DFT results

Calculations on B interstitial at the 1/2⟨111⟩ edge dislocation in Mo (molybdenum) (Im-3m) (Burgers vector b = 1/2⟨111⟩, ξ = ⟨112⟩, glide on (110), linear defect density of 1 per 7.7 Å) with PBEsol yield a distance between B and its closest neighboring atom at the core of 2.17 Å, a net charge of B at the dislocation core from Löwdin population analysis of -0.87 e, a distance of the lowest-energy site from the dislocation core centre of 1.3 Å and an excess Voronoi cell volume at its preferred segregation site in the solute-free core of 5.2 %.